With r²SCAN+rVV10, we obtain for a vacuum-separated HfO2 (101) slab containing 5 cation planes and constructed from the tetragonal structure (space group P42/nmc) (indices referred to a 3.6 × 3.6 × 5.2 Å cell, 1 × (2 N substituting for 3 O) per 45 Å² surface cell on each side) (remark: not checked against measurements; it may have no barrier to the lower form; only metastable) an effective coordination number in cation layer 1 (counted from the surface, mean of both faces) of 5.6, an effective coordination number in cation layer 2 (counted from the surface, mean of both faces) of 6.8 and an effective coordination number in cation layer 3 (counted from the surface, mean of both faces) of 6.7.
Calculations on a freestanding (211)-oriented antipolar Pbca ZrO2 thin film with a thickness of 2 cation layers (Miller indices referred to a 10.1 × 5.3 × 5.1 Å cell, clean surface) with r²SCAN+rVV10 (remark: not checked against measurements; it may have no barrier to the lower form; only metastable) yield an effective coordination number in cation layer 1 (counted from the surface, mean of both faces) of 5.6.